1. Ti6Ga2C [P4/mmm]: PET-MAD-S 1.6 (machine-learned potential) elastic constant C44 57.85 GPa, Poisson's ratio (Hill average) 0.311, longitudinal speed of sound in a polycrystal 6.005 km/s, transverse speed of sound in a polycrystal 3.142 km/s, elastic Debye temperature 423.6 K
2. Na6AgAuO2 [P-6m2]: SevenNet-0 (machine-learned potential) elastic constant C44 3.09 GPa, Poisson's ratio (Hill average) 0.322, longitudinal speed of sound in a polycrystal 2.791 km/s, transverse speed of sound in a polycrystal 1.430 km/s, elastic Debye temperature 164.4 K
3. ordered In0.6Ga0.4P0.4As0.6 [R3m]: DFT-PBEsol elastic constant C44 29.14 GPa, Poisson's ratio (Hill average) 0.282, Vickers hardness (empirical estimate) 4.897 GPa, longitudinal speed of sound in a polycrystal 4.554 km/s, transverse speed of sound in a polycrystal 2.510 km/s, elastic Debye temperature 285.3 K
4. ordered Sc0.5In0.5N [P-3m1]: PET-OMAD-S (machine-learned potential) elastic constant C44 102.9 GPa, Poisson's ratio (Hill average) 0.240, longitudinal speed of sound in a polycrystal 7.229 km/s, transverse speed of sound in a polycrystal 4.229 km/s, elastic Debye temperature 612.5 K
5. YAlSi2 [P-3m1]: SevenNet-l3i5 (machine-learned potential) elastic constant C44 33.66 GPa, Poisson's ratio (Hill average) 0.390, longitudinal speed of sound in a polycrystal 5.432 km/s, transverse speed of sound in a polycrystal 2.304 km/s, elastic Debye temperature 286.4 K
6. ordered CsMg0.5Cd0.5As [P-4m2]: PET-OMAD-S (machine-learned potential) elastic constant C44 11.51 GPa, Poisson's ratio (Hill average) 0.229, longitudinal speed of sound in a polycrystal 2.927 km/s, transverse speed of sound in a polycrystal 1.736 km/s, elastic Debye temperature 184.0 K
7. Ta2Hf2MoP5 [P-6m2]: PET-OMat-S (machine-learned potential) elastic constant C44 145.3 GPa, Poisson's ratio (Hill average) 0.252, longitudinal speed of sound in a polycrystal 5.566 km/s, transverse speed of sound in a polycrystal 3.203 km/s, elastic Debye temperature 416.5 K
8. barium phosphide (Ba3P2) [P-3m1]: DFT-PBEsol elastic constant C44 21.12 GPa, Poisson's ratio (Hill average) 0.307, longitudinal speed of sound in a polycrystal 3.548 km/s, transverse speed of sound in a polycrystal 1.873 km/s, elastic Debye temperature 192.5 K
9. alpha-quartz silica: PET-OMAD-S (machine-learned potential) elastic constant C44 53.76 GPa, Poisson's ratio (Hill average) 0.071, longitudinal speed of sound in a polycrystal 5.857 km/s, transverse speed of sound in a polycrystal 3.980 km/s, elastic Debye temperature 551.1 K; vs measured: C44 57.1 GPa (quartz, single crystal, 293 K), Poisson's ratio 0.077 (quartz), longitudinal speed of sound 5900 m/s (quartz), transverse speed of sound 3.94 km/s (α-quartz), Debye temperature 586 K (quartz, single crystal)
10. K2AsF5 [I4mm]: PET-MAD-S 1.6 (machine-learned potential) elastic constant C44 6.15 GPa, Poisson's ratio (Hill average) 0.341, longitudinal speed of sound in a polycrystal 3.288 km/s, transverse speed of sound in a polycrystal 1.615 km/s, elastic Debye temperature 211.2 K
11. MoNb2CN2 [I4/mmm]: MACE-MPA-0 (machine-learned potential) elastic constant C44 39.72 GPa, Poisson's ratio (Hill average) 0.364, longitudinal speed of sound in a polycrystal 6.912 km/s, transverse speed of sound in a polycrystal 3.198 km/s, elastic Debye temperature 478.9 K
12. PdCuZnAl [F-43m]: hybrid DFT (HSE06) elastic constant C44 84.46 GPa, Poisson's ratio (Hill average) 0.358
13. Hf2TaVC4 [I4/mmm]: PET-OMat-S (machine-learned potential) elastic constant C44 169.9 GPa, Poisson's ratio (Hill average) 0.203, longitudinal speed of sound in a polycrystal 6.572 km/s, transverse speed of sound in a polycrystal 4.011 km/s, elastic Debye temperature 585.9 K
14. Be4IrAl [F-43m]: DFT-PBEsol elastic constant C44 169.5 GPa, Poisson's ratio (Hill average) 0.147, longitudinal speed of sound in a polycrystal 7.504 km/s, transverse speed of sound in a polycrystal 4.825 km/s, elastic Debye temperature 748.1 K
15. CaSn2Se3 [P-3m1]: PET-OMAD-S (machine-learned potential) elastic constant C44 44.88 GPa, Poisson's ratio (Hill average) 0.284, longitudinal speed of sound in a polycrystal 4.078 km/s, transverse speed of sound in a polycrystal 2.238 km/s, elastic Debye temperature 249.6 K
16. SrLa2Zn3 [P4/mmm]: PET-MAD-S 1.6 (machine-learned potential) elastic constant C44 22.24 GPa, Poisson's ratio (Hill average) 0.297, longitudinal speed of sound in a polycrystal 3.284 km/s, transverse speed of sound in a polycrystal 1.765 km/s, elastic Debye temperature 194.9 K